DFT results

Crystal, Symmetry, Functional, Alloy formation enthalpy from the P63/m parent compounds Sr3AlN3 and Sr3InN3 [meV/atom]
Sr6AlInN6, P-6, PW91, 6.082